{"formula": "siderite (FeCO3)", "sg": "R-3c", "case": "+2% biaxial strain in the (11-20) plane, other dimensions held", "xc": "DFT (PBEsol)", "mean nearest-neighbour distance [Å]": 1.460, "minimum first-shell distance around C [Å]": 1.294, "maximum distance from C to its first-shell neighbors [Å]": 1.295}
{"formula": "Pt3CoGeSi3", "sg": "Pm, No. 6", "case": "at the lattice parameters of Pt3PdGeSi3", "xc": "DFT (r2SCAN)", "mean nearest-neighbour distance [Å]": 2.383, "mean bond length between the Co site and its 10 nearest neighbours [Å]": 2.629}
{"formula": "InGaSe2", "case": "2D sheet", "xc": "DFT (PBE)", "mean nearest-neighbour distance [Å]": 2.594, "thickness between the outermost atoms [Å]": 5.128, "a-axis lattice constant [Å]": 3.944, "mean bond length between the Se site and its 3 nearest neighbours [Å]": 2.594}
{"formula": "platinum monogermanide (PtGe)", "sg": "Pnma, No. 62", "case": "at the lattice parameters of NiGe", "xc": "DFT (PBEsol)", "mean nearest-neighbour distance [Å]": 2.387, "mean bond length between the Pt site and its 10 nearest neighbours [Å]": 2.551}
{"formula": "SrAl2TiO6", "sg": "P4/mmm, No. 123", "case": "at the lattice parameters of SrAl2ZrO6", "xc": "DFT (PBE)", "mean nearest-neighbour distance [Å]": 1.990, "mean bond length between the Ti site and its 12 nearest neighbours [Å]": 2.512}
{"formula": "Hf4CN3", "sg": "Cmmm, No. 65", "case": "+3% biaxial strain parallel to (100), zero out-of-plane strain", "xc": "DFT (r2SCAN)", "mean nearest-neighbour distance [Å]": 2.300, "minimum first-shell distance around Hf [Å]": 2.290, "maximum distance from Hf to its first-shell neighbors [Å]": 2.383}
{"formula": "Zr6CoAl2", "sg": "P-62m, No. 189", "case": "uniaxial ε_[11-20] = +4.5%, ε_⊥ = 0", "xc": "DFT (PBEsol)", "mean nearest-neighbour distance [Å]": 2.780, "minimum first-shell distance around Zr [Å]": 2.577, "maximum distance from Zr to its first-shell neighbors [Å]": 3.331}
{"formula": "MgHgZn2Te4", "sg": "P-4m2, No. 115", "case": "uniaxial ε_[100] = -2.25%, ε_⊥ = 0", "xc": "DFT (PBE)", "mean nearest-neighbour distance [Å]": 2.708, "minimum first-shell distance around Zn [Å]": 2.664, "maximum distance from Zn to its first-shell neighbors [Å]": 2.690}
{"formula": "germanium ditelluride (GeTe2)", "case": "2D sheet", "xc": "DFT (PBE)", "mean nearest-neighbour distance [Å]": 2.629, "thickness between the outermost atoms [Å]": 3.353, "a-axis lattice constant [Å]": 4.051, "mean bond length between the Te site and its 2 nearest neighbours [Å]": 2.629}
{"formula": "Ge3SiO8", "sg": "C2/m, No. 12", "case": "shear strain of +0.75% between the [100] and [010] directions", "xc": "DFT (PBEsol)", "mean nearest-neighbour distance [Å]": 1.825, "minimum first-shell distance around Ge [Å]": 1.853, "maximum distance from Ge to its first-shell neighbors [Å]": 1.923}
{"formula": "TiSiC2", "sg": "P63mc", "case": "on the lattice of MoSiC2", "xc": "DFT (PBE)", "mean nearest-neighbour distance [Å]": 1.933, "mean bond length between the Ti site and its 4 nearest neighbours [Å]": 2.040}
{"formula": "VMoSe4", "sg": "P-6m2, No. 187", "case": "at the lattice parameters of TaMoSe4", "xc": "rev-vdW-DF2", "mean nearest-neighbour distance [Å]": 2.534, "mean bond length between the V site and its 6 nearest neighbours [Å]": 2.512}
{"formula": "CuPt-type InGaAs2", "case": "uniaxial ε_[0001] = +1.5%, ε_⊥ = 0", "xc": "DFT (PBEsol)", "mean nearest-neighbour distance [Å]": 2.522, "minimum first-shell distance around In [Å]": 2.598, "maximum distance from In to its first-shell neighbors [Å]": 2.656}
{"formula": "BiSb3S6", "case": "2D sheet, uniaxially strained in-plane by +2%, normal to a shortest lattice vector, remaining dimensions unchanged", "xc": "DFT (PBE)", "mean nearest-neighbour distance [Å]": 2.515, "thickness between the outermost atoms [Å]": 6.037, "minimum first-shell distance around Sb [Å]": 2.438, "maximum distance from Sb to its first-shell neighbors [Å]": 2.890}
{"formula": "zinc germanium nitride (ZnGeN2)", "sg": "R3m, No. 160", "case": "at the lattice parameters of ZnSiN2", "xc": "DFT (PBE)", "mean nearest-neighbour distance [Å]": 1.840, "average distance from the Ge site to its first coordination shell [Å]": 1.756}
{"formula": "Ti2CuAl", "sg": "Cmmm, No. 65", "case": "uniaxial ε_[100] = +3.6%, ε_⊥ = 0", "xc": "DFT (r2SCAN)", "mean nearest-neighbour distance [Å]": 2.788, "minimum first-shell distance around Ti [Å]": 2.788, "maximum distance from Ti to its first-shell neighbors [Å]": 2.894}
{"formula": "ZrPdSi2", "sg": "Pmn2_1, No. 31", "case": "at the lattice parameters of ZrNiSi2", "xc": "DFT (PBEsol)", "mean nearest-neighbour distance [Å]": 2.482, "mean bond length between the Pd site and its 7 nearest neighbours [Å]": 2.496}
{"formula": "Pt2Bi", "sg": "P4/nmm, No. 129", "case": "at the lattice parameters of Pt2Sb", "xc": "DFT (PBE)", "mean nearest-neighbour distance [Å]": 2.748, "mean bond length between the Bi site and its 9 nearest neighbours [Å]": 2.956}
{"formula": "Fe3CoB4", "sg": "Pm, No. 6", "case": "uniaxial ε_[001] = +2%, ε_⊥ = 0", "xc": "DFT (r2SCAN)", "mean nearest-neighbour distance [Å]": 1.960, "minimum first-shell distance around Fe [Å]": 2.105, "maximum distance from Fe to its first-shell neighbors [Å]": 2.214}
{"formula": "HfMoC2", "sg": "R-3m, No. 166", "case": "at the lattice parameters of TiMoC2", "xc": "DFT (PBE)", "mean nearest-neighbour distance [Å]": 2.153, "mean bond length between the Hf site and its 6 nearest neighbours [Å]": 2.206}
{"formula": "sudburyite (PdSb)", "sg": "P63/mmc", "case": "on the lattice of TiSb", "xc": "DFT (PBEsol)", "mean nearest-neighbour distance [Å]": 2.774, "mean bond length between the Pd site and its 8 nearest neighbours [Å]": 2.856}
{"formula": "TiNbCN", "sg": "P4/mmm, No. 123", "case": "at the lattice parameters of ZrNbCN", "xc": "DFT (r2SCAN)", "mean nearest-neighbour distance [Å]": 2.249, "mean bond length between the Ti site and its 6 nearest neighbours [Å]": 2.275}
{"formula": "InAlAsBi", "sg": "Pmm2", "case": "+2.4% shear strain between [010] and [001]", "xc": "DFT (PBEsol)", "mean nearest-neighbour distance [Å]": 2.607, "minimum first-shell distance around Bi [Å]": 2.703, "maximum distance from Bi to its first-shell neighbors [Å]": 2.845}
{"formula": "Sr2TiMnO6", "sg": "P4/mmm, No. 123", "case": "at the lattice parameters of Ca2TiMnO6", "xc": "DFT (PBEsol)", "mean nearest-neighbour distance [Å]": 2.028, "mean bond length between the Sr site and its 12 nearest neighbours [Å]": 2.675}
{"formula": "KH2PO3Te", "sg": "Cm", "case": "+2.4% uniaxial strain along [010], other dimensions held", "xc": "DFT (r2SCAN)", "mean nearest-neighbour distance [Å]": 1.551, "minimum first-shell distance around H [Å]": 1.013, "maximum distance from H to its first-shell neighbors [Å]": 1.013}
{"formula": "Na2TaNbO6", "sg": "P4/mmm, No. 123", "case": "-3% biaxial strain parallel to (001), zero out-of-plane strain", "xc": "DFT (PBE)", "mean nearest-neighbour distance [Å]": 2.098, "minimum first-shell distance around Ta [Å]": 1.928, "maximum distance from Ta to its first-shell neighbors [Å]": 1.994}
{"formula": "Ge2O3H2", "sg": "R-3, No. 148", "case": "shear strain of +2.25% between the [11-20] and [1-100] directions", "xc": "r2SCAN+D3(BJ)", "mean nearest-neighbour distance [Å]": 1.611, "minimum first-shell distance around Ge [Å]": 1.492, "maximum distance from Ge to its first-shell neighbors [Å]": 1.509}
{"formula": "HfTiB2", "sg": "R-3m, No. 166", "case": "at the lattice parameters of HfTiC2", "xc": "DFT (PBE)", "mean nearest-neighbour distance [Å]": 2.217, "mean bond length between the B site and its 6 nearest neighbours [Å]": 2.252}
{"formula": "HfNb2V3N6", "sg": "P3m1, No. 156", "case": "uniaxial ε_[11-20] = +2%, ε_⊥ = 0", "xc": "DFT (PBE)", "mean nearest-neighbour distance [Å]": 2.136, "minimum first-shell distance around Hf [Å]": 2.220, "maximum distance from Hf to its first-shell neighbors [Å]": 2.250}
{"formula": "barium chloride (BaCl2)", "sg": "Pnma, No. 62", "case": "-3.6% biaxial strain parallel to (001), zero out-of-plane strain", "xc": "DFT (PBEsol)", "mean nearest-neighbour distance [Å]": 3.030, "minimum first-shell distance around Ba [Å]": 2.980, "maximum distance from Ba to its first-shell neighbors [Å]": 3.357}
{"formula": "Nb2As3", "sg": "C2/m, No. 12", "case": "at the lattice parameters of W2As3", "xc": "DFT (PBEsol)", "mean nearest-neighbour distance [Å]": 2.525, "average distance from the Nb site to its first coordination shell [Å]": 2.756}
{"formula": "dicalcium cuprate (Ca2CuO3)", "sg": "Immm, No. 71", "case": "shear strain of +3.6% between the [001] and [100] directions", "xc": "DFT (r2SCAN)", "mean nearest-neighbour distance [Å]": 2.053, "minimum first-shell distance around O [Å]": 1.896, "maximum distance from O to its first-shell neighbors [Å]": 1.943}